Computed values

Task: estimate the OFR2 result for a Ti2Zr2Hf3N7(001) slab (C2/m) (13.9 Å thick).
Answer: N(E) within ~0.2 eV of EF 0.431 states/eV per atom